Simulation summary

## AgHgF3 (Pm-3m)
SCAN results
formation energy: -1.11 eV per atom

## orthorhombic Ni2Te (No. 63)
HSE03 results
calculated band gap: 0.00 eV

## rhombohedral Mg2Zn3SSe4 (No. 160), -1.5% isotropic strain within the (10-10) plane
GGA-PBEsol results
volume: 22.8 Å³ per atom

## monoclinic C8H8N2O2 (No. 15), pressure: 4.5 GPa
HISS results
calculated smallest direct gap: 3.681 eV

## orthorhombic SrCo3B (No. 74)
HISS results
remark: doubtful: it relaxed to a cell whose proportions differ from the given one's by over 8%
density of states within about 0.2 eV of the Fermi level: 0.182 states/eV per atom
spin polarisation near the Fermi level: -4.66 %
largest spin moment on one atom: 1.889 μB

## tetragonal AlGeTaO6 (No. 102), +3% [001] uniaxial strain, lateral dimensions fixed
HSE06 hybrid DFT results
mean distance to the nearest neighbour: 1.924 Å
shortest distance from Ge to its first shell of neighbours: 1.909 Å
longest distance from Ge to its first shell of neighbours: 1.927 Å

## orthorhombic Mg4SSe2Te (No. 21)
PET-OMat-S (machine-learned potential) results
volume: 27.6 Å³ per atom

## tetragonal Al4MnPd5 (No. 123)
PBEsol+DMFT results
remark: not the ground state
largest lasting moment of a d shell in the paramagnet: 3.892 μB
largest instantaneous moment of a d shell: 3.966 μB

## hexagonal Hf2Zr2Al3 (No. 191), -1% isotropic strain within the (0001) plane
HSE06 hybrid DFT results
calculated band gap: 0.00 eV

## tetragonal BaMgCu (No. 129), +1% isotropic strain within the (001) plane
PET-OMAD-S (machine-learned potential) results
energy relative to the unstrained cell: 0.769 meV/atom
mean in-plane stress, positive in tension: 0.413 GPa

## cubic RuSi2 (No. 225)
PBEsol+SOC results
calculated band gap: 0.00 eV

## rhombohedral SrPbCl6 (No. 166), in the unit cell of SrPtCl6
r2SCAN+D3(BJ) results
mean distance to the nearest neighbour: 2.539 Å
mean distance from the Pb site to its 6 nearest neighbours: 2.462 Å